{"formula": "orthorhombic YWN₃", "sg": "Pmc2₁, No. 26", "xc": "r2SCAN+SOC", "valence spin splitting [meV]": 0.00, "valence spin splitting coefficient α [eV Å]": 0.06, "conduction spin splitting [meV]": 400}
{"formula": "orthorhombic ordered CsI₀.₂₅Cl₀.₇₅", "sg": "Cmmm, No. 65", "xc": "r2SCAN+SOC", "valence spin splitting [meV]": 0.00, "valence spin splitting coefficient α [eV Å]": 0.00, "conduction spin splitting [meV]": 0.00, "conduction spin splitting coefficient α [eV Å]": 0.00}
{"formula": "CsIrZnH6", "sg": "P312", "xc": "r2SCAN+SOC", "valence spin splitting [meV]": 170, "valence spin splitting coefficient α [eV Å]": 0.59, "conduction spin splitting [meV]": 49}
{"formula": "Ba3Ca2Si2N6", "sg": "C2/c", "xc": "r2SCAN+SOC", "valence spin splitting [meV]": 0.00, "valence spin splitting coefficient α [eV Å]": 0.00, "conduction spin splitting [meV]": 0.00, "conduction spin splitting coefficient α [eV Å]": 0.00}
{"formula": "Ti3Pd4Sb4", "sg": "I-42m", "xc": "r2SCAN+SOC", "valence spin splitting [meV]": 1, "valence spin splitting coefficient α [eV Å]": 0.09, "conduction spin splitting [meV]": 5, "conduction spin splitting coefficient α [eV Å]": 0.08}
{"formula": "CsKMoO4", "sg": "P21/m", "xc": "r2SCAN+SOC", "valence spin splitting [meV]": 0.00, "valence spin splitting coefficient α [eV Å]": 0.00, "conduction spin splitting [meV]": 0.00, "conduction spin splitting coefficient α [eV Å]": 0.00}
{"formula": "BaLaAuTe2S", "sg": "Cmcm", "xc": "r2SCAN+SOC", "valence spin splitting [meV]": 0.00, "valence spin splitting coefficient α [eV Å]": 0.00, "conduction spin splitting [meV]": 0.00, "conduction spin splitting coefficient α [eV Å]": 0.00}
{"formula": "Bi3InSe6", "sg": "P21/m", "xc": "r2SCAN+SOC", "valence spin splitting [meV]": 0.00, "valence spin splitting coefficient α [eV Å]": 0.00, "conduction spin splitting [meV]": 0.00, "conduction spin splitting coefficient α [eV Å]": 0.00}
{"formula": "COS", "sg": "R3m", "xc": "r2SCAN+SOC", "valence spin splitting [meV]": 0.00, "conduction spin splitting [meV]": 3}
{"formula": "alpha-tantalum oxide phosphate", "xc": "r2SCAN+SOC", "valence spin splitting [meV]": 0.00, "valence spin splitting coefficient α [eV Å]": 0.00, "conduction spin splitting [meV]": 0.00, "conduction spin splitting coefficient α [eV Å]": 0.00}
{"formula": "triclinic C₁₆H₁₇IN₂O₃", "sg": "P1̄, No. 2", "xc": "r2SCAN+SOC", "valence spin splitting [meV]": 0.00, "valence spin splitting coefficient α [eV Å]": 0.00, "conduction spin splitting [meV]": 0.00, "conduction spin splitting coefficient α [eV Å]": 0.00}
{"formula": "hexagonal Rb₂SiF₆ (rubidium fluosilicate)", "sg": "P6₃mc, No. 186", "xc": "r2SCAN+SOC", "valence spin splitting [meV]": 0.00, "conduction spin splitting [meV]": 0.00}
{"formula": "hexagonal Li₈SiO₆ (octalithium silicate)", "sg": "P6₃cm, No. 185", "xc": "r2SCAN+SOC", "valence spin splitting [meV]": 0.00, "conduction spin splitting [meV]": 0.00}
{"formula": "C11H14N4O9Zn", "sg": "P-1", "xc": "r2SCAN+SOC", "valence spin splitting [meV]": 0.00, "valence spin splitting coefficient α [eV Å]": 0.00, "conduction spin splitting [meV]": 0.00, "conduction spin splitting coefficient α [eV Å]": 0.00}
{"formula": "tetragonal Li₃PaO₄", "sg": "I4/mmm, No. 139", "xc": "r2SCAN+SOC", "valence spin splitting [meV]": 0.00, "valence spin splitting coefficient α [eV Å]": 0.00, "conduction spin splitting [meV]": 0.00, "conduction spin splitting coefficient α [eV Å]": 0.00}
{"formula": "monoclinic Ba₂ZnSbAs", "sg": "P2₁/m, No. 11", "xc": "r2SCAN+SOC", "valence spin splitting [meV]": 0.00, "valence spin splitting coefficient α [eV Å]": 0.00, "conduction spin splitting [meV]": 0.00, "conduction spin splitting coefficient α [eV Å]": 0.00}
{"formula": "triclinic C₆H₂₂Cl₄N₂Sn", "sg": "P1̄, No. 2", "xc": "r2SCAN+SOC", "valence spin splitting [meV]": 0.00, "valence spin splitting coefficient α [eV Å]": 0.00, "conduction spin splitting [meV]": 0.00, "conduction spin splitting coefficient α [eV Å]": 0.00}
{"formula": "monoclinic CsAgP₂O₆", "sg": "P2₁/c, No. 14", "xc": "r2SCAN+SOC", "valence spin splitting [meV]": 0.00, "valence spin splitting coefficient α [eV Å]": 0.00, "conduction spin splitting [meV]": 0.00, "conduction spin splitting coefficient α [eV Å]": 0.00}
{"formula": "rhombohedral Ba₂PbAs₂O₆", "sg": "R3̄m, No. 166", "xc": "r2SCAN+SOC", "valence spin splitting [meV]": 0.00, "valence spin splitting coefficient α [eV Å]": 0.00, "conduction spin splitting [meV]": 0.00, "conduction spin splitting coefficient α [eV Å]": 0.00}
{"formula": "SrScO(AsO4)", "sg": "C2/c", "xc": "r2SCAN+SOC", "valence spin splitting [meV]": 0.00, "valence spin splitting coefficient α [eV Å]": 0.00, "conduction spin splitting [meV]": 0.00, "conduction spin splitting coefficient α [eV Å]": 0.00}
{"formula": "orthorhombic KPbVO₄", "sg": "Pnma, No. 62", "xc": "r2SCAN+SOC", "valence spin splitting [meV]": 0.00, "valence spin splitting coefficient α [eV Å]": 0.00, "conduction spin splitting [meV]": 0.00, "conduction spin splitting coefficient α [eV Å]": 0.00}
{"formula": "Ge4Te9", "sg": "Pca21", "xc": "r2SCAN+SOC", "valence spin splitting [meV]": 26, "valence spin splitting coefficient α [eV Å]": 0.41, "conduction spin splitting [meV]": 86, "conduction spin splitting coefficient α [eV Å]": 0.49}
{"formula": "trigonal ordered Mg₀.₅Hg₀.₅Se", "sg": "P3m1, No. 156", "xc": "r2SCAN+SOC", "valence spin splitting [meV]": 0.00, "valence spin splitting coefficient α [eV Å]": 0.06, "conduction spin splitting [meV]": 0.00, "conduction spin splitting coefficient α [eV Å]": 0.31}
{"formula": "monoclinic SrCa₂SnSe₄", "sg": "P2/m, No. 10", "xc": "r2SCAN+SOC", "valence spin splitting [meV]": 0.00, "valence spin splitting coefficient α [eV Å]": 0.00, "conduction spin splitting [meV]": 0.00, "conduction spin splitting coefficient α [eV Å]": 0.00}
{"formula": "orthorhombic NaAlOSe", "sg": "Pmc2₁, No. 26", "xc": "r2SCAN+SOC", "valence spin splitting [meV]": 8, "conduction spin splitting [meV]": 0.00}
{"formula": "monoclinic In₃ThCl₇", "sg": "Cm, No. 8", "xc": "r2SCAN+SOC", "valence spin splitting [meV]": 0.00, "valence spin splitting coefficient α [eV Å]": 0.07, "conduction spin splitting [meV]": 12}
{"formula": "monoclinic C₈H₅NO₈U", "sg": "C2/c, No. 15", "xc": "r2SCAN+SOC", "valence spin splitting [meV]": 0.00, "valence spin splitting coefficient α [eV Å]": 0.00, "conduction spin splitting [meV]": 0.00, "conduction spin splitting coefficient α [eV Å]": 0.00}
{"formula": "monoclinic BaBiBS₄", "sg": "P2₁/m, No. 11", "xc": "r2SCAN+SOC", "valence spin splitting [meV]": 0.00, "valence spin splitting coefficient α [eV Å]": 0.00, "conduction spin splitting [meV]": 0.00, "conduction spin splitting coefficient α [eV Å]": 0.00}
{"formula": "C6H10Cl6N4Sn", "sg": "P21/c", "xc": "r2SCAN+SOC", "valence spin splitting [meV]": 0.00, "valence spin splitting coefficient α [eV Å]": 0.00, "conduction spin splitting [meV]": 0.00, "conduction spin splitting coefficient α [eV Å]": 0.00}
{"formula": "langasite-type strontium tantalum gallium silicate", "xc": "r2SCAN+SOC", "valence spin splitting [meV]": 12, "conduction spin splitting [meV]": 1, "conduction spin splitting coefficient α [eV Å]": 0.07}
{"formula": "trigonal Sr₃Mg₂Cu₂As₄", "sg": "P3̄m1, No. 164", "xc": "r2SCAN+SOC", "valence spin splitting [meV]": 0.00, "valence spin splitting coefficient α [eV Å]": 0.00, "conduction spin splitting [meV]": 0.00, "conduction spin splitting coefficient α [eV Å]": 0.00}
{"formula": "triclinic C₃H₉Li₂NO₇S", "sg": "P1̄, No. 2", "xc": "r2SCAN+SOC", "valence spin splitting [meV]": 0.00, "valence spin splitting coefficient α [eV Å]": 0.00, "conduction spin splitting [meV]": 0.00, "conduction spin splitting coefficient α [eV Å]": 0.00}